Calculated properties

*CH2CCH → *CHCCH + *H over Ir(100) was studied in rev-vdW-DF2 (remark: not checked against measurements), where its reaction energy (each species adsorbed separately) equals 0.34 eV.

*CH3N → *CH3 + *N on the Si/Ti-terminated Ti5Si3(0001) facet was studied in r2SCAN+rVV10//rev-vdW-DF2 (remark: not checked against measurements; run without spin, with rev-vdW-DF2's change with spin added; the program warned about an electronic state; an adsorbed atom has sunk below the surface), where its reaction energy (each species adsorbed separately) equals -2.99 eV.

the reaction O2* → 2 O* on Si-terminated ZrSi2(021) (axes c < a < b) was studied in optB88-vdW//rev-vdW-DF2 (remark: not checked against measurements), where its reaction energy (each species adsorbed separately) equals -5.07 eV.

HCHO* dissociation to CH2* + O* on F/Rh(111) with 11.9 F atoms/nm² (lateral cell area: 1.01 nm²) was studied in RPBE//rev-vdW-DF2 (remark: not checked against measurements), where its reaction energy (each species adsorbed separately) equals 1.30 eV.

The reaction C2H5* → H* + C2H4(g) (β-hydride elimination; the group's β H atom goes to a surface As atom that is bonded to its site) at a threefold atom at the trench's edge and the dimer atom that it bears (In-C2H5 and bare As) on otherwise clean InAs(001)-β2(2×4) (2.96 nm² cell) was studied in rev-vdW-DF2//r2SCAN+rVV10 (remark: not checked against measurements), where its reaction energy (to the separated products) equals 0.93 eV, its reaction energy (to the adsorbed products, before desorption) equals 0.78 eV and its desorption energy of the gaseous product equals 0.15 eV.

the reaction RuHF4* → RuF4* + H* on Al/Ru-terminated RuAl(110) was studied in rev-vdW-DF2 (remark: this method puts whole depositions too far uphill), where its reaction energy (each species adsorbed separately) equals -0.72 eV.

The reaction Nb-O + HBr → Nb-Br + H-O of one molecule with one Nb-O bond in amorphous Nb2O5 network (typical-bond average, N = 3) was studied in r2SCAN on r2SCAN+rVV10 geometries (remark: the same calculation in r2SCAN+rVV10 missed its lab check on reaction energies; a learned potential made the glass; the search is unsure in glasses with a metal; many such bonds gave no path; at some sites the attacked bond doesn't fully break), where its reaction energy (from the free gas and the empty glass, negative if favourable) equals 0.39 eV.

the reaction Al(CH3CH(CH2)CH3)2(EtCp)* → Al(CH3CH(CH2)CH3)2* + (EtCp)* on Al-terminated Ni2Al3(10-11) was studied in RPBE//rev-vdW-DF2 (remark: this method puts whole depositions too far uphill; an adsorbate's ring lies on the surface, and has nearly left its metal), where its reaction energy (each species adsorbed separately) equals -0.77 eV.